* pristine Cu(111), surface Cu atom (bonded to H and 9 Cu, and to Sb of the adsorbate; 0.1 Å above the adsorbate-free surface's top heavy atom; one of 2 alike) beside reacted SbH3 (split into H2Sb (on Cu) and H (on Cu)), coverage 1.14 per nm²: PBEsol ΔSCF on r²SCAN+rVV10 geometries (remark: its lab check passed, but had no case like this; other products may be lower) Cu 2p3/2 binding energy (referenced to the Fermi level, calibrated to one measured line) 933.00 eV, E$_B$(Cu 2p3/2) − E$_B$(substrate Cu 2p3/2) 0.19 eV
* pristine Cu$_2$O (111) facet, surface Cu atom (bonded to 2 O, and to Cl of the adsorbate; 0.5 Å below the adsorbate-free surface's top heavy atom) beside reacted Si2Cl6 (split into Cl4Si2 (on Cu and O) and 2 × Cl (on Cu)), coverage 0.81 per nm²: HSE06 ΔSCF on r²SCAN+rVV10 geometries (remark: its lab check passed, but had no case like this; another termination may be more stable; the surface is metastable, as it has a lower form; its calibration, in a metal, may not carry over; other products may be lower; less sure, as electrons probably drifted into a level that the hole pulls down; less sure for a transition metal in a compound) Cu 2p3/2 core-level binding energy (CLBE, from the surface's pre-adsorption vacuum level, aligned to one measured peak) 936.88 eV